First-principles data

| Compound | Symmetry | Case | Theory | Remark | Result |
|---|---|---|---|---|---|
| cubic NbC | Fm-3m, cubic | vacancy-mediated migration of Cd, on the Nb sublattice, in a pair with one Nb vacancy | RPBE on r2SCAN geometries | not checked against measurements; the ideal crystal is unstable in this method; an upper bound; activation energies built on it missed their lab check | migration barrier in all three dimensions 3.13 eV; E_saddle,max (solute hops) − E_min (solute–vacancy pair) 1.05 eV |
| clean rutile TiO2 (110) surface | - | ordered monolayer of the phosphonic acid C4H11O3P (R-PO(OH)2 → RPO3H* + H*, R = butyl, H* on a surface anion), packing density 5.23 molecules/nm², 2 per supercell | r2SCAN+rVV10 on rev-vdW-DF2 geometries | not checked against measurements; sensitive to the slab's thickness; not every molecule is bonded to the surface; protons moved, so the layer isn't quite the equation's product | reaction energy per molecule relative to the uncoated surface and gas-phase molecules (negative = favorable) -2.35 eV |
| clean (100) surface of germanium with p(2×2) ordering of buckled dimers | - | Cl atom (bonded to Ge of the surface; one of 2 alike) of reacted GeCl4 (split into Cl2Ge (on Ge) and 2 × Cl (on Ge)), surface coverage 0.78 nm⁻² | PBEsol ΔSCF on r2SCAN+rVV10 geometries | its lab check passed, but had no case like this; other products may be lower | Cl 2p3/2 binding energy (referenced to the vacuum level of the adsorbate-free surface, calibrated to one measured line) 202.87 eV |
| SiO2/GaN (polar faces) | - | Ga atom (bonded to 3 N at 1.97 to 2.00 Å and 1 Ga at 2.66 Å; 1.8 Å from the defect's centre; 3.6 Å into the GaN from the interface at the Ga face (0001) of GaN) at an N vacancy (charge -1; 3.9 Å into the GaN from the interface at the Ga face (0001) of GaN) in a stack | HSE06 ΔSCF | atoms' shifts narrowly missed their lab check; one small model of the interface | Ga 2p core-level shift relative to the mean binding energy inside defect-free GaN -0.86 eV |
| amorphous indium gallium oxide with an atomic In:Ga ratio of 1:2 | - | O atom (bonded to 2 In and 2 Ga; 3.25 Å from the defect) at an O vacancy (charge 0; the missing O was bonded to 1 In and 2 Ga; nearest metals In at 1.7 Å, Ga at 1.8 Å, Ga at 2.8 Å, Ga at 3.1 Å and In at 3.3 Å) | r²SCAN | not checked against measurements; a learned potential made the glass; includes a lasting rearrangement of the glass; with the core hole its sign may differ | O 1s BE shift (initial state only) vs. mean O BE of the defect-free film -0.22 eV; change in the atom's initial-state O 1s binding energy on introducing the defect -0.15 eV |
| elementary step Ta(CH3O)5(NH)(ad) → Ta(CH3O)5(ad) + NH(ad) on ε-TaN(10-11) terminated by N atoms | - | - | harmonic transition-state theory on r2SCAN+rVV10//rev-vdW-DF2 | the same calculation in rev-vdW-DF2 missed its lab check on barriers; a much lower path may exist | base-10 logarithm of the forward reaction rate constant in s⁻¹ at 200 °C -5.2; base-10 logarithm of the forward reaction rate constant in s⁻¹ at 300 °C -1.8; base-10 logarithm of the forward reaction rate constant in s⁻¹ at 400 °C 0.6; lg(k_rev/s⁻¹) at 300 °C, site-normalised, unit coverages -11.1 |
| amorphous Ga-Zn oxide (Ga:Zn = 1:1) | - | O atom (neighbours Ga at 1.81 Å (which has 4 O), Zn at 1.92 Å (4 O), Ga at 1.95 Å (5 O)), defect-free, quenched sample 4, 1 eV broadening, energy scale calibrated to ZnO's measured peak | r2SCAN with half a core hole | such values missed their lab check; a learned potential made the glass | O K-edge absorption onset at a cross section of 0.25 Mb 532.58 eV; O K-edge XAS intensity-weighted average energy (IWAE, 528–548 eV) 539.48 eV; O K-edge NEXAFS peak position (1st of 5) 535.0 eV; O K-edge absorption peak energy (2nd of 5 peaks) 537.1 eV; O K-edge XANES peak position (peak 3 of 5) 540.6 eV; energy position of peak 4 of 5 in the O K-edge X-ray absorption near-edge structure 544.5 eV |
| monoclinic HfO2(-111) hydroxylated to 2.3 bridged and 2.3 terminal OH groups/nm² | - | O atom (in C5O5W; bonded to C; O-C 1.15 Å) of the adsorbed product of the step W(CO)6 → W(CO)5* + CO, surface coverage 0.76 nm⁻² | r2SCAN+rVV10 | the product may have lower forms | height h above the top non-H atom of the adsorbate-free slab 4.3 angstrom |
| zinc blende InP | - | Be–Se defect pair (Be_In–Se_P), charge 0, atom: Se with 1 Be at 2.47 Å and 3 In at 2.71 Å, part of the defect | r²SCAN | - | ground-state Bader charge of Se -0.87 e |
| trigonal Si3N4 | P31c, trigonal | α-Si3N4 prototype, [11-20] shear on (0001), all other stresses held at zero | RPBE | the same calculation in r2SCAN missed its lab check; the indices depend on the axes' setting, which may be turned 180° about c from the usual one | theoretical shear strength at the first true-stress peak 40.6 GPa |
| SiH3SiHSiH3 adsorbed on I-precovered (5.9 nm⁻²) Si-terminated Mo3Si(110) | - | periodic surface cell of 1.35 square nanometres | r2SCAN+rVV10//rev-vdW-DF2 | the same calculation in rev-vdW-DF2 missed its lab check on clean surfaces; an adsorbate has partly split | formation energy referenced to gas-phase SiH4 and H2 0.62 eV; shift in adsorption energy vs. the clean surface (positive if weaker) 2.83 eV |
| SrTiO3 glass | - | reaction Ti-O + H2 → Ti-H + H-O of one molecule with one Ti-O bond, at one 1.98 Å bond picked for a low transition state, with the attacked Ti bonded to 5 O, and the leaving O to 3 Ti and 1 Sr at angles of 96°, 107° and 156° to the bond, at the transition state | r2SCAN+rVV10 | a learned potential made the glass; other bonds change too; reducing the cations instead may be far more favourable; the attacked bond doesn't fully break | partial-Hessian imaginary frequency (remaining host atoms fixed) 361 cm^-1; Ti–O distance (attacked atom to leaving atom) 2.12 angstrom; internuclear distance r between the target titanium and the molecule's hydrogen atom that attacks it 2.22 angstrom; d(H_attacking–H_transferred) 1.05 angstrom; O(leaving)–H(transferred) distance 1.18 angstrom |
| Q³ α-cristobalite SiO2(101) surface (4.9 SiOH nm⁻²) | - | band of the C-C stretch of CH bonded to two C and Hf (the higher in wavenumber of 2 such; 2 modes per cell) at the reacting site after the step O-Hf(C5H5)(NMe2)(OH)* + H2O → O-Hf(C5H5)(OH)2* + HNMe2 (earlier: HfCp(NMe2)3 binds at O-H and loses NMe2 as HNMe2, then H2O replaces the grafted group's NMe2 with OH, releasing HNMe2), slab model with a cell area of 1.6 nm² | PBEsol | such values missed their lab check in r2SCAN+rVV10; the product may have lower forms | intensity-weighted band center in the harmonic approximation 1371 cm^-1 |
| HCOOH* → CHOH* + O* step on iridium(111) carrying 2.5 preadsorbed N,N'-dimethylacetamidinate (Me-amd) ligands per nm² | - | 1.61 nm² cell, Me-amd: N,N'-dimethylacetamidinate | optB88-vdW//rev-vdW-DF2 | not checked against measurements | Δ_rE for separately adsorbed species 0.51 eV |
| Al2O3/Al0.25Ga0.75N(0001) interface | - | O atom (bonded to 1 Ga at 1.85 Å and 2 Al at 1.85 to 1.89 Å; 2.9 Å from the defect's centre; 0.9 Å into the amorphous Al2O3 from the interface at the Ga face (0001) of Al0.25Ga0.75N) at an N vacancy with added F (charge +2; 1.4 Å into the Al0.25Ga0.75N from the interface at the Ga face (0001) of Al0.25Ga0.75N) in a stack | r2SCAN ΔSCF on HSE06 geometries | atoms' shifts narrowly missed their lab check; one small model of the interface; the glass has partly ordered | O 1s CLS vs. mean BE inside defect-free a-Al2O3 1.27 eV |
| O vacancy in the vicinity of the a-SiO2/a-HfO2 interface | - | distance from interface 1 into the amorphous HfO2: 2.0 Å | HSE06 | one site in one model; a metastable level; the defect moves or rebonds away from this site; a nearby site is lower; a lower state of another sort isn't counted; a lower structure may be missing; this method missed its lab check | E(+2/+1) − E_V, with E_V of amorphous HfO2 4.36 eV |